Calculated properties

GaIr3 [P6_3/mmc, #194] by DFT (PBE) => cell volume per atom 14.6 Å^3/atom
WTaCB [P-6m2, #187] by PET-OMAD-S (machine-learned potential) => cell volume per atom 13.0 Å^3/atom